1. Ag4Au2TaNbS8 (P-4m2): GGA-PBEsol relative permittivity ε_r (electronic contribution, averaged over directions) 5.837, directionally averaged long-wavelength refractive index 2.416
2. Al3BN2P2 (P-4m2): HSE theoretical minimum direct energy gap 1.232 eV
3. tetragonal AlYSn2 (#139): optB88-vdW (remark: doubtful: it includes the strain energy of another functional's geometry) formation energy per atom -0.3 eV atom⁻¹
4. rhombohedral CsLaO2 (#166): SG4 (remark: without LO-TO splitting) maximum zone-center phonon frequency (no LO-TO splitting) 407 cm⁻¹